hydroxylated monoclinic HfO$_2$(-111) slab carrying 2.3 terminal OH groups, 2.3 bridging OH groups and 2.3 H$_2$O molecules per square nanometer of surface, F atom (bonded to Hf of the surface; accepting 2 H bonds from O) of reacted HF (split into F (on Hf) and H (on O)), coverage = 0.76/nm2
functional: r2SCAN+rVV10
remark: other products may be lower
adsorbate–surface F–Hf bond length: 2.09 Å
shortest H···acceptor distance among hydrogen bonds accepted from O: 1.68 Å
height h above the top non-H atom of the adsorbate-free slab: -0.3 Å